Simulation summary

Task: estimate the HSEsol result for triclinic C₄H₈N₁₀O₈ [P-1] (pressurized to 3 GPa).
Answer: calculated energy band gap 3.60 eV

Task: estimate the GAM result for tetragonal Fe₃O₈Pb₂Y [P4/mmm].
Answer: calculated energy band gap 0.00 eV

Task: estimate the DFT-r2SCAN result for rhombohedral AsB₄In₃N₆ [R3m].
Answer: calculated energy band gap 0.00 eV

Q: What does DFT-HSE06 give for tetragonal Cl₅Li₂Tl [I4mm]?
A: The calculated energy band gap is 3.39 eV.